Computed values

With DFT-r2SCAN, we obtain for an O atom (bonded to 1 In, 1 Ga and 2 Zn; 3.88 Å from the defect) at an O vacancy (charge +2; the missing O was bonded to 1 In, 1 Ga and 1 Zn; nearest metals In at 2.1 Å, Ga at 2.3 Å, Zn at 2.4 Å, In at 3.0 Å and In at 3.4 Å) in InGaZnO4 in the amorphous phase (remark: not checked against measurements; a learned potential made the glass; without the cell's charged background, about 0.2 eV higher per unit of positive charge; with the core hole its sign may differ) an initial-state chemical shift of the O 1s binding energy from its mean in the defect-free film of 0.04 eV and an O 1s BE shift (initial state only, same atom, defective minus pristine) of 0.13 eV.